DFT results

formula  symmetry  system  functional  result
monoclinic B<sub>4</sub>N<sub>3</sub>P (010) surface  Cm  5.2 Å thick  GGA-PBEsol  average nearest-neighbor distance ⟨d<sub>NN</sub>⟩ 1.512 Å; vertical distance between the film's topmost and bottommost nuclei 4.529 Å; shortest interatomic distance 1.426 Å
MoSi2-type TaNi<sub>2</sub> (001) surface  -  11.7 Å thick  GGA-PBEsol  average nearest-neighbor distance ⟨d<sub>NN</sub>⟩ 2.548 Å; vertical distance between the film's topmost and bottommost nuclei 10.27 Å; shortest interatomic distance 2.536 Å
orthorhombic SrPb (010) surface  Cmcm  6.1 Å thick  GGA-PBEsol  average nearest-neighbor distance ⟨d<sub>NN</sub>⟩ 3.291 Å; vertical distance between the film's topmost and bottommost nuclei 3.096 Å; shortest interatomic distance 3.132 Å
hexagonal tantalum disilicide (11-20) surface  -  8.7 Å thick  GGA-PBEsol  average nearest-neighbor distance ⟨d<sub>NN</sub>⟩ 2.536 Å; vertical distance between the film's topmost and bottommost nuclei 7.176 Å; shortest interatomic distance 2.486 Å
matlockite-type SrFCl (100) surface  P4/nmm  6.2 Å thick  GGA-PBE  average nearest-neighbor distance ⟨d<sub>NN</sub>⟩ 2.610 Å; vertical distance between the film's topmost and bottommost nuclei 5.470 Å; shortest interatomic distance 2.324 Å
hexagonal AuCd (11-20) surface  P-6m2  7.6 Å thick  GGA-PBEsol  average nearest-neighbor distance ⟨d<sub>NN</sub>⟩ 2.819 Å; vertical distance between the film's topmost and bottommost nuclei 6.184 Å; shortest interatomic distance 2.793 Å
zinc-blende CuCl  F-43m  (110) surface, 11.2 Å film  GGA-PBEsol  average nearest-neighbor distance ⟨d<sub>NN</sub>⟩ 2.249 Å; vertical distance between the film's topmost and bottommost nuclei 9.913 Å; shortest interatomic distance 2.224 Å
CsI (cesium iodide)  -  thin film exposing the (110) face, t ≈ 11 Å, outermost Cs atoms replaced with K  GGA-PBE  average nearest-neighbor distance ⟨d<sub>NN</sub>⟩ 3.611 Å; separation of the outermost nuclei along the surface normal 7.894 Å; substituent–host nearest-neighbor distance in the film 3.484 Å
CdAs  -  thin film exposing the (010) face, t ≈ 8 Å, outermost As atoms replaced with Sb  GGA-PBEsol  average nearest-neighbor distance ⟨d<sub>NN</sub>⟩ 2.624 Å; separation of the outermost nuclei along the surface normal 5.929 Å; substituent–host nearest-neighbor distance in the film 2.675 Å
rhombohedral Cd<sub>5</sub>S<sub>4</sub>Se (11-20) surface  R3m  6.2 Å thick  r2SCAN meta-GGA  average nearest-neighbor distance ⟨d<sub>NN</sub>⟩ 2.499 Å; vertical distance between the film's topmost and bottommost nuclei 4.732 Å; shortest interatomic distance 2.461 Å
monoclinic Ga<sub>4</sub>AlAs<sub>5</sub> (010) surface  Cm  4.1 Å thick  GGA-PBE  average nearest-neighbor distance ⟨d<sub>NN</sub>⟩ 2.434 Å; vertical distance between the film's topmost and bottommost nuclei 2.562 Å; shortest interatomic distance 2.423 Å
trigonal Hg<sub>2</sub>SSe (11-20) surface  P3m1  6.4 Å thick  r2SCAN meta-GGA  average nearest-neighbor distance ⟨d<sub>NN</sub>⟩ 2.538 Å; vertical distance between the film's topmost and bottommost nuclei 4.777 Å; shortest interatomic distance 2.444 Å
MoPt2-type VPt<sub>2</sub> (001) surface  -  16.8 Å thick  GGA-PBE  average nearest-neighbor distance ⟨d<sub>NN</sub>⟩ 2.702 Å; vertical distance between the film's topmost and bottommost nuclei 15.28 Å; shortest interatomic distance 2.697 Å
orthorhombic In<sub>3</sub>Ga<sub>2</sub>P<sub>3</sub>As<sub>2</sub> (010) surface  Imm2  6.1 Å thick  GGA-PBEsol  average nearest-neighbor distance ⟨d<sub>NN</sub>⟩ 2.474 Å; vertical distance between the film's topmost and bottommost nuclei 4.838 Å; shortest interatomic distance 2.359 Å
monoclinic TaNbO<sub>5</sub> (010) surface  P2<sub>1</sub>/m  5.8 Å thick  GGA-PBE  average nearest-neighbor distance ⟨d<sub>NN</sub>⟩ 1.875 Å; vertical distance between the film's topmost and bottommost nuclei 5.158 Å; shortest interatomic distance 1.803 Å
In2SeS  R3m  sheet, 2 layers  PBE+D3(BJ)  average nearest-neighbor distance ⟨d<sub>NN</sub>⟩ 2.593 Å; separation of the outermost nuclei along the surface normal 13.46 Å; average interlayer distance d 8.189 Å
tetragonal HfNi<sub>2</sub>Si<sub>2</sub> (100) surface  I4/mmm  5.6 Å thick  GGA-PBEsol  average nearest-neighbor distance ⟨d<sub>NN</sub>⟩ 2.322 Å; vertical distance between the film's topmost and bottommost nuclei 4.146 Å; shortest interatomic distance 2.176 Å
trigonal Si<sub>2</sub>CGe (11-20) surface  P3m1  5.1 Å thick  GGA-PBEsol  average nearest-neighbor distance ⟨d<sub>NN</sub>⟩ 1.995 Å; vertical distance between the film's topmost and bottommost nuclei 4.600 Å; shortest interatomic distance 1.798 Å
orthorhombic Ru<sub>2</sub>Pt (001) surface  Immm  4.1 Å thick  GGA-PBE  average nearest-neighbor distance ⟨d<sub>NN</sub>⟩ 2.553 Å; vertical distance between the film's topmost and bottommost nuclei 2.499 Å; shortest interatomic distance 2.499 Å
InTiAs2  P3m1  (11-20) surface, 6.3 Å film  GGA-PBE  average nearest-neighbor distance ⟨d<sub>NN</sub>⟩ 2.552 Å; vertical distance between the film's topmost and bottommost nuclei 4.837 Å; shortest interatomic distance 2.506 Å
orthorhombic TiSiO<sub>4</sub> (titanium orthosilicate)  Cmmm  (010) surface plane, 6.2 Å thick  DFT-LDA  average nearest-neighbor distance ⟨d<sub>NN</sub>⟩ 1.769 Å; vertical distance between the film's topmost and bottommost nuclei 5.653 Å; shortest interatomic distance 1.673 Å
rhombohedral Al<sub>5</sub>PAs<sub>3</sub>Sb (11-20) surface  R3m  8.2 Å thick  GGA-PBE  average nearest-neighbor distance ⟨d<sub>NN</sub>⟩ 2.452 Å; vertical distance between the film's topmost and bottommost nuclei 7.388 Å; shortest interatomic distance 2.335 Å
hexagonal CoCu (11-20) surface  P-6m2  6.2 Å thick  GGA-PBE  average nearest-neighbor distance ⟨d<sub>NN</sub>⟩ 2.392 Å; vertical distance between the film's topmost and bottommost nuclei 4.989 Å; shortest interatomic distance 2.307 Å
tetragonal MgHg<sub>2</sub>Te<sub>3</sub> (100) surface  I-4m2  9.2 Å thick  r2SCAN meta-GGA  average nearest-neighbor distance ⟨d<sub>NN</sub>⟩ 2.773 Å; vertical distance between the film's topmost and bottommost nuclei 7.537 Å; shortest interatomic distance 2.747 Å
monoclinic WMoS<sub>3</sub>Te  Pm  ultrathin sheet, 2-layer  r²SCAN+D3(BJ)  average nearest-neighbor distance ⟨d<sub>NN</sub>⟩ 2.448 Å; separation of the outermost nuclei along the surface normal 10.11 Å; average interlayer distance d 6.621 Å
TaNbN2  Imm2  (100) surface, 4.4 Å film  DFT-LDA  average nearest-neighbor distance ⟨d<sub>NN</sub>⟩ 2.080 Å; vertical distance between the film's topmost and bottommost nuclei 2.777 Å; shortest interatomic distance 2.025 Å
tetragonal Ti<sub>2</sub>AgCu (110) surface  P4mm  6.7 Å thick  GGA-PBEsol  average nearest-neighbor distance ⟨d<sub>NN</sub>⟩ 2.606 Å; vertical distance between the film's topmost and bottommost nuclei 4.545 Å; shortest interatomic distance 2.487 Å
hexagonal nickel(II) sulfide (10-10) surface  -  9.0 Å thick  GGA-PBE  average nearest-neighbor distance ⟨d<sub>NN</sub>⟩ 2.338 Å; vertical distance between the film's topmost and bottommost nuclei 7.833 Å; shortest interatomic distance 2.325 Å
rhombohedral Ga<sub>2</sub>SeS  R3m  ultrathin sheet, 3-layer  PBE+D3(BJ)  average nearest-neighbor distance ⟨d<sub>NN</sub>⟩ 2.419 Å; separation of the outermost nuclei along the surface normal 20.42 Å; average interlayer distance d 7.839 Å
Al3As2Sb  P3m1  (11-20) surface, 8.3 Å film  r2SCAN meta-GGA  average nearest-neighbor distance ⟨d<sub>NN</sub>⟩ 2.469 Å; vertical distance between the film's topmost and bottommost nuclei 7.208 Å; shortest interatomic distance 2.416 Å
trigonal Cd<sub>4</sub>S<sub>3</sub>Se (11-20) surface  P3m1  10.6 Å thick  GGA-PBE  average nearest-neighbor distance ⟨d<sub>NN</sub>⟩ 2.536 Å; vertical distance between the film's topmost and bottommost nuclei 9.151 Å; shortest interatomic distance 2.463 Å
hexagonal TiSiC<sub>2</sub> (10-10) surface  P6<sub>3</sub>mc  8.4 Å thick  GGA-PBEsol  average nearest-neighbor distance ⟨d<sub>NN</sub>⟩ 1.896 Å; vertical distance between the film's topmost and bottommost nuclei 7.688 Å; shortest interatomic distance 1.788 Å